DFT results

MgCd₃Te₄ [I-42m, No. 121], +1.5% biaxial strain in the (110) plane by HSE06 => calculated direct band gap 1.772 eV, directionally averaged hole effective mass (harmonic mean) 0.293 m_e, energy difference ΔE with respect to the unstrained lattice 2.885 meV atom⁻¹, average of the two in-plane principal stresses (tension taken as positive) 0.968 GPa
BiInOS₂ [P4/nmm, No. 129] by HSE06+D3(BJ) => calculated direct band gap 2.360 eV
Ca2AuGaSe4 [I-42m] by HSE06 => calculated direct band gap 1.914 eV
Cu2SiSe3 [Cc], -2.4% biaxial strain in the (010) plane, other dimensions held by PBEsol => calculated direct band gap 0.502 eV